First-principles data

Crystal & Space group & Method & Modulus of rigidity (G) [GPa] & Young's modulus of elasticity [GPa] \\
\hline
OsPd₁₁Au₄Sn₁₆ & P3̄m1 & r2SCAN & 30 & 83 \\
Sr3MgZnAs2Se2 & R3m & r2SCAN+rVV10 & 36 & 87 \\
TiCoRu₂Al₂ & P3m1 & r2SCAN & 122 & 305 \\
TiNbTc & P3m1 & r2SCAN & 75 & 200 \\
CaCu2HfO4 & Pnnm & r2SCAN & 41 & 112 \\
ZrMo2O8 & C2 & r2SCAN+rVV10 & 50 & 123 \\
K₂MgAu₉ & Pmm2 & r2SCAN & 26 & 71 \\
ScGaTeO₆ & P4₂nm & r2SCAN+rVV10 & 101 & 260 \\
Cs₂RuIr₇Te₁₆ & Pm & r2SCAN+rVV10 & 37 & 95 \\
Ti₃TaN₄ & Pm3̄m & r2SCAN & 195 & 484 \\
ordered Na₂LiO₅S & I4/mmm & r2SCAN & 25 & 65 \\
KAl(CN2)2 & I-42d & r2SCAN+rVV10 & 14 & 36 \\
Ba₁₆LaCu₇TaTe₇O₄₈ & Cmmm & r2SCAN+U & 62 & 159 \\
CaYAlTiO₆ & Pc & r2SCAN & 116 & 292 \\
Na₁₄Cd₃Sb₄O₂₀ & P1 & r2SCAN & 39 & 101 \\
Ta₅O₈ & P4/m & r2SCAN+rVV10 & 83 & 220 \\